{"compound": "Mg₁₇La₂", "space_group": "P6₃/mmc", "method": "PW91", "electronic density of states near the Fermi level (within about 0.4 eV) [states/eV per atom]": 0.456}
{"compound": "hcp Cu", "system": "Zn_{Cu} defect, biaxial ε∥ = -1.2% on (0001), 4.17% Zn", "method": "DFT (PBEsol)", "electronic density of states near the Fermi level (within about 0.4 eV) [states/eV per atom]": 0.340}
{"compound": "SiSn", "space_group": "P3m1", "system": "Mg substituting for Si (site 1 of 6), 16.7% Mg", "method": "DFT (PBE)", "electronic density of states near the Fermi level (within about 0.4 eV) [states/eV per atom]": 0.225}
{"compound": "ZrMoN₂", "space_group": "P6̄m2", "system": "neutral V_{Zr} defect, 32-atom supercell", "method": "DFT (PBE)", "electronic density of states near the Fermi level (within about 0.4 eV) [states/eV per atom]": 0.501}
{"compound": "CuZn", "space_group": "R3̄m", "system": "Ga_{Zn} defect, substituted fraction x = 1/16", "method": "DFT (r2SCAN)", "electronic density of states near the Fermi level (within about 0.4 eV) [states/eV per atom]": 0.255}
{"compound": "Ni₂In₃", "space_group": "P3̄m1", "system": "Ga_{In} defect (6-fold site), substituted fraction x = 1/18", "method": "DFT (PBE)", "electronic density of states near the Fermi level (within about 0.4 eV) [states/eV per atom]": 0.356}
{"compound": "InGaNAs", "space_group": "P3m1", "system": "neutral Oᵢ defect, 36-atom supercell", "method": "DFT (PBE)", "electronic density of states near the Fermi level (within about 0.4 eV) [states/eV per atom]": 0.106}
{"compound": "Ba₂LaCu₂TlO₇", "space_group": "Pmm2", "method": "DFT (PBE)", "electronic density of states near the Fermi level (within about 0.4 eV) [states/eV per atom]": 0.160}